First-principles data

ordered Sc₀.₇₅In₀.₂₅N (Pm3̄m)
functional: GW (G0W0@PBE)
calculated energy gap: 1.01 eV

ZnGeBr₆ (R3), ultrathin sheet, 1-layer slab
functional: PBE+D3(BJ)
calculated energy gap: 1.46 eV